r²SCAN run on InZrSeS (space group R3m) finished: electrons per atom (filled shells, In 5s) = 1.7, band centre from the Fermi level (filled shells, In 5s) = -4.27 eV, electrons per atom (filled shells, In 5p) = 1.2, electrons per atom (filled shells, Zr 4d) = 2.8, electrons per atom (filled shells, Se 4p) = 4.5, band centre from the Fermi level (filled shells, Se 4p) = -3.60 eV
r²SCAN run on NiZn2Si2 (space group C2/m) finished: electrons per atom (filled shells, Ni 3d) = 9.0, band centre from the Fermi level (filled shells, Ni 3d) = -2.79 eV, electrons per atom (filled shells, Zn 3d) = 10, band centre from the Fermi level (filled shells, Zn 3d) = -7.73 eV, electrons per atom (filled shells, Si 3p) = 3.3, band centre from the Fermi level (filled shells, Si 3p) = -4.46 eV
r²SCAN run on BaAu2SnGe (space group P4/nmm) finished: electrons per atom (filled shells, Sn 5p) = 3.2, band centre from the Fermi level (filled shells, Sn 5p) = -2.70 eV, electrons per atom (filled shells, Ge 4s) = 1.7, band centre from the Fermi level (filled shells, Ge 4s) = -8.21 eV, electrons per atom (filled shells, Ge 4p) = 3.1, band centre from the Fermi level (filled shells, Ge 4p) = -2.95 eV
r2SCAN+U run on CdNi(TeO3)2 (space group P1) finished: electrons per atom (filled shells, Te 5p) = 1.9, band centre from the valence band top (filled shells, Te 5p) = -4.68 eV, electrons per atom (filled shells, O 2p) = 5.1, band centre from the valence band top (filled shells, O 2p) = -3.24 eV
r2SCAN+rVV10 run on C11H15NO2 (space group P21) finished: electrons per atom (filled shells, N 2p) = 3.7, band centre from the valence band top (filled shells, N 2p) = -5.47 eV
r2SCAN+rVV10 run on Sn3Bi (space group P4/mmm) finished: electrons per atom (filled shells, Bi 6p) = 3.1, band centre from the Fermi level (filled shells, Bi 6p) = -2.93 eV
r2SCAN+rVV10 run on C6H16I2N2Pd (space group C2/c) finished: electrons per atom (filled shells, N 2p) = 3.1, band centre from the valence band top (filled shells, N 2p) = -5.40 eV, electrons per atom (filled shells, H 1s) = 0.7, band centre from the valence band top (filled shells, H 1s) = -5.53 eV, electrons per atom (filled shells, Pd 4d) = 9.0, band centre from the valence band top (filled shells, Pd 4d) = -1.62 eV
r2SCAN+rVV10 run on CoAuTe4 (space group C2/m) finished: electrons per atom (filled shells, Te 5p) = 4.2, band centre from the Fermi level (filled shells, Te 5p) = -3.53 eV
r2SCAN+rVV10 run on C6H4O2NCl (space group P-1) finished: electrons per atom (filled shells, N 2p) = 3.5, band centre from the valence band top (filled shells, N 2p) = -3.89 eV, electrons per atom (filled shells, Cl 3p) = 5.0, band centre from the valence band top (filled shells, Cl 3p) = -2.56 eV
r²SCAN run on MgAg3Ga6 (space group Cmc21) finished: electrons per atom (filled shells, Ag 4d) = 9.7, band centre from the Fermi level (filled shells, Ag 4d) = -5.54 eV, electrons per atom (filled shells, Ga 4s) = 1.3, band centre from the Fermi level (filled shells, Ga 4s) = -5.87 eV, electrons per atom (filled shells, Ga 4p) = 2.2, band centre from the Fermi level (filled shells, Ga 4p) = -3.65 eV
r²SCAN run on AuGe13Si17P (space group P1) finished: electrons per atom (filled shells, Si 3p) = 2.7, band centre from the Fermi level (filled shells, Si 3p) = -4.09 eV, electrons per atom (filled shells, P 3p) = 3.7, band centre from the Fermi level (filled shells, P 3p) = -4.38 eV
r²SCAN run on SrAuAl4Ge2 (space group R-3m) finished: electrons per atom (filled shells, Au 5d) = 9.5, band centre from the Fermi level (filled shells, Au 5d) = -6.39 eV, electrons per atom (filled shells, Al 3p) = 2.1, band centre from the Fermi level (filled shells, Al 3p) = -4.05 eV, electrons per atom (filled shells, Ge 4s) = 1.4, band centre from the Fermi level (filled shells, Ge 4s) = -8.51 eV
r2SCAN+rVV10 run on C13H13AgN2O2S (space group P-1) finished: electrons per atom (filled shells, Ag 4d) = 9.8, band centre from the valence band top (filled shells, Ag 4d) = -2.80 eV, electrons per atom (filled shells, C 2p) = 2.9, band centre from the valence band top (filled shells, C 2p) = -5.32 eV, electrons per atom (filled shells, O 2p) = 4.8, band centre from the valence band top (filled shells, O 2p) = -3.90 eV
r²SCAN run on CdCrO4 (space group Cmcm) finished: electrons per atom (filled shells, Cd 4d) = 9.9, band centre from the valence band top (filled shells, Cd 4d) = -6.21 eV, electrons per atom (filled shells, Cr 3d) = 3.9, band centre from the valence band top (filled shells, Cr 3d) = -3.80 eV, electrons per atom (filled shells, O 2p) = 4.8, band centre from the valence band top (filled shells, O 2p) = -2.37 eV
r²SCAN run on Ga4SnS7 (space group Pc) finished: electrons per atom (filled shells, S 3p) = 4.6, band centre from the valence band top (filled shells, S 3p) = -2.44 eV
r2SCAN+rVV10 run on SrMgTe2 (space group R-3m) finished: electrons per atom (filled shells, Te 5s) = 1.9, band centre from the valence band top (filled shells, Te 5s) = -10.21 eV, electrons per atom (filled shells, Te 5p) = 5.4, band centre from the valence band top (filled shells, Te 5p) = -1.77 eV
r2SCAN+rVV10 run on Cs2GdScSe4 (space group P-3m1) finished: electrons per atom (filled shells, Cs 5p) = 6.0, band centre from the valence band top (filled shells, Cs 5p) = -8.40 eV, electrons per atom (filled shells, Gd 5d) = 1.8, electrons per atom (filled shells, Gd 4f) = 7.1, band centre from the valence band top (filled shells, Gd 4f) = -4.22 eV, electrons per atom (filled shells, Sc 3d) = 1.5
r²SCAN run on 12L-perovskite Ba4CeIr3O12 finished: electrons per atom (filled shells, Ir 5d) = 6.6, band centre from the Fermi level (filled shells, Ir 5d) = -3.83 eV, electrons per atom (filled shells, O 2p) = 4.9, band centre from the Fermi level (filled shells, O 2p) = -3.78 eV
r²SCAN run on DyPdIn (space group P-62m) finished: electrons per atom (filled shells, In 5p) = 2.2, band centre from the Fermi level (filled shells, In 5p) = -2.36 eV
r²SCAN run on MgRh4Ge6 (space group I-42m) finished: electrons per atom (filled shells, Rh 4d) = 8.4, band centre from the Fermi level (filled shells, Rh 4d) = -3.56 eV, electrons per atom (filled shells, Ge 4s) = 1.5, band centre from the Fermi level (filled shells, Ge 4s) = -9.15 eV, electrons per atom (filled shells, Ge 4p) = 2.6, band centre from the Fermi level (filled shells, Ge 4p) = -3.88 eV
r²SCAN run on Ti2PdAuAl2 (space group P-6m2) finished: electrons per atom (filled shells, Al 3p) = 2.6, band centre from the Fermi level (filled shells, Al 3p) = -3.22 eV
r²SCAN run on Ca2Rh2In3Sn (space group Cm) finished: electrons per atom (filled shells, Sn 5s) = 1.4, band centre from the Fermi level (filled shells, Sn 5s) = -7.65 eV, electrons per atom (filled shells, Sn 5p) = 2.9, band centre from the Fermi level (filled shells, Sn 5p) = -2.93 eV
r2SCAN+rVV10 run on C12H8N4S (space group C2/c) finished: electrons per atom (filled shells, S 3p) = 3.8, band centre from the valence band top (filled shells, S 3p) = -3.42 eV
r²SCAN run on Ho3Co11B4 (space group P6/mmm) finished: electrons per atom (filled shells, Ho 5d) = 2.3, band centre from the Fermi level (filled shells, Ho 5d) = -2.90 eV, electrons per atom (filled shells, Co 3d) = 7.8, band centre from the Fermi level (filled shells, Co 3d) = -2.49 eV, electrons per atom (filled shells, B 2p) = 2.7, band centre from the Fermi level (filled shells, B 2p) = -4.10 eV